First-principles data

DFT (r2SCAN) gives Ru3VY2 in #194 a mean atoms-in-molecules (AIM) charge on Y of 1.52 e, a mean atoms-in-molecules (AIM) charge on V of 0.80 e and a mean atoms-in-molecules (AIM) charge on Ru of -1.28 e.

r2SCAN+rVV10 predicts that CrK3S4 in #42 has a mean atoms-in-molecules (AIM) charge on K of 0.81 e, a mean atoms-in-molecules (AIM) charge on Cr of 1.39 e and a mean atoms-in-molecules (AIM) charge on S of -0.96 e.

r2SCAN+rVV10 predicts that C16H14ClNO3S in #1 has a mean atoms-in-molecules (AIM) charge on C of 0.25 e, a mean atoms-in-molecules (AIM) charge on H of 0.06 e, a mean atoms-in-molecules (AIM) charge on O of -1.16 e, a mean atoms-in-molecules (AIM) charge on N of -1.27 e, a mean atoms-in-molecules (AIM) charge on S of 0.21 e and a mean atoms-in-molecules (AIM) charge on Cl of -0.27 e.

r2SCAN+U gives Cr7TiO12 in P1 a mean atoms-in-molecules (AIM) charge on Cr of 1.86 e, a mean atoms-in-molecules (AIM) charge on Ti of 2.08 e and a mean atoms-in-molecules (AIM) charge on O of -1.26 e.

DFT (r2SCAN) predicts that Ga2Mg3Zn4 in #12 has a mean atoms-in-molecules (AIM) charge on Mg of 1.58 e, a mean atoms-in-molecules (AIM) charge on Zn of -0.68 e and a mean atoms-in-molecules (AIM) charge on Ga of -1.01 e.

DFT (r2SCAN) predicts that As2Pd7Sc in #139 has a mean atoms-in-molecules (AIM) charge on Sc of 1.69 e, a mean atoms-in-molecules (AIM) charge on Pd of -0.28 e and a mean atoms-in-molecules (AIM) charge on As of 0.13 e.

r2SCAN+U gives Ca2CuRh3O8 in Cm a mean atoms-in-molecules (AIM) charge on Ca of 1.59 e, a mean atoms-in-molecules (AIM) charge on Cu of 1.04 e, a mean atoms-in-molecules (AIM) charge on Rh of 1.44 e and a mean atoms-in-molecules (AIM) charge on O of -1.07 e.

DFT (r2SCAN) predicts that Al2Ga2Hf3 in #71 has a mean atoms-in-molecules (AIM) charge on Hf of 1.02 e, a mean atoms-in-molecules (AIM) charge on Ga of -1.47 e and a mean atoms-in-molecules (AIM) charge on Al of -0.07 e.

r2SCAN+U gives BaMn4O8 in #87 a mean atoms-in-molecules (AIM) charge on Ba of 1.60 e, a mean atoms-in-molecules (AIM) charge on Mn of 1.92 e and a mean atoms-in-molecules (AIM) charge on O of -1.16 e.

DFT (r2SCAN) gives Be2CsF6Na in #15 a mean atoms-in-molecules (AIM) charge on Cs of 0.93 e, a mean atoms-in-molecules (AIM) charge on Na of 0.92 e, a mean atoms-in-molecules (AIM) charge on Be of 1.79 e and a mean atoms-in-molecules (AIM) charge on F of -0.90 e.

DFT (r2SCAN) gives MoNb3W in #12 a mean atoms-in-molecules (AIM) charge on Nb of 0.47 e, a mean atoms-in-molecules (AIM) charge on W of -0.84 e and a mean atoms-in-molecules (AIM) charge on Mo of -0.56 e.

r2SCAN+rVV10 predicts that La4N2Se3 in #15 has a mean atoms-in-molecules (AIM) charge on La of 1.84 e, a mean atoms-in-molecules (AIM) charge on N of -1.70 e and a mean atoms-in-molecules (AIM) charge on Se of -1.32 e.

r2SCAN+rVV10 predicts that Rb3Ce2AcSe6 in C2/m has a mean atoms-in-molecules (AIM) charge on Rb of 0.79 e, a mean atoms-in-molecules (AIM) charge on Ce of 1.83 e, a mean atoms-in-molecules (AIM) charge on Ac of 2.00 e and a mean atoms-in-molecules (AIM) charge on Se of -1.34 e.

DFT (r2SCAN) gives Ga2Pt3Sb in #63 a mean atoms-in-molecules (AIM) charge on Pt of -0.79 e, a mean atoms-in-molecules (AIM) charge on Ga of 0.80 e and a mean atoms-in-molecules (AIM) charge on Sb of 0.78 e.

r2SCAN+rVV10 predicts that PdS3Y8 in #186 has a mean atoms-in-molecules (AIM) charge on Y of 1.07 e, a mean atoms-in-molecules (AIM) charge on Pd of -2.88 e and a mean atoms-in-molecules (AIM) charge on S of -1.83 e.

DFT (r2SCAN) gives Al2CO in #115 a mean atoms-in-molecules (AIM) charge on Al of 2.43 e, a mean atoms-in-molecules (AIM) charge on C of -3.05 e and a mean atoms-in-molecules (AIM) charge on O of -1.81 e.

DFT (r2SCAN) gives Ca2MgAg3Zn4 in P-4m2 a mean atoms-in-molecules (AIM) charge on Ca of 1.41 e, a mean atoms-in-molecules (AIM) charge on Mg of 1.44 e, a mean atoms-in-molecules (AIM) charge on Ag of -0.92 e and a mean atoms-in-molecules (AIM) charge on Zn of -0.37 e.

DFT (r2SCAN) predicts that Ni4PtRh4 in #139 has a mean atoms-in-molecules (AIM) charge on Ni of 0.24 e, a mean atoms-in-molecules (AIM) charge on Rh of -0.10 e and a mean atoms-in-molecules (AIM) charge on Pt of -0.56 e.

DFT (r2SCAN) gives Fe2Rh3Pt3 in Pmmm a mean atoms-in-molecules (AIM) charge on Fe of 0.93 e, a mean atoms-in-molecules (AIM) charge on Rh of -0.11 e and a mean atoms-in-molecules (AIM) charge on Pt of -0.51 e.

DFT (r2SCAN) predicts that AlPdSc4 in #216 has a mean atoms-in-molecules (AIM) charge on Sc of 1.19 e, a mean atoms-in-molecules (AIM) charge on Pd of -2.69 e and a mean atoms-in-molecules (AIM) charge on Al of -1.81 e.

r2SCAN+rVV10 gives K2PtS15 in #9 a mean atoms-in-molecules (AIM) charge on K of 0.85 e, a mean atoms-in-molecules (AIM) charge on Pt of 0.49 e and a mean atoms-in-molecules (AIM) charge on S of -0.15 e.

DFT (r2SCAN) gives IrY2Zn in #38 a mean atoms-in-molecules (AIM) charge on Y of 1.60 e, a mean atoms-in-molecules (AIM) charge on Ir of -2.24 e and a mean atoms-in-molecules (AIM) charge on Zn of -0.96 e.

DFT (r2SCAN) predicts that BaPt2Zn9 in I41/amd has a mean atoms-in-molecules (AIM) charge on Ba of 1.20 e, a mean atoms-in-molecules (AIM) charge on Pt of -1.24 e and a mean atoms-in-molecules (AIM) charge on Zn of 0.14 e.

DFT (r2SCAN) gives Li5Pd6Sn in #65 a mean atoms-in-molecules (AIM) charge on Li of 0.85 e, a mean atoms-in-molecules (AIM) charge on Pd of -0.81 e and a mean atoms-in-molecules (AIM) charge on Sn of 0.63 e.